DFT-LDA predicts that MgZn2O3 in P3m1 (+0.75% biaxial strain in the (0001) plane) has a V/N of 11 Å^3/atom.
TPSS predicts that SrMg2N2 in P4mm (-1.5% uniaxial strain along [100]) has an average electron effective mass of 0.24 m_0.
PET-OMAD-S (machine-learned potential) gives Sb4Se3Te3 in C2 (remark: without LO-TO splitting) a maximum zone-center phonon frequency (no LO-TO splitting) of 183 cm⁻¹.
DFT (PBE) predicts that ScGa2AlO6 in Cm has a Sc-site bond length averaged over the 6 nearest neighbours of 2.119 Å.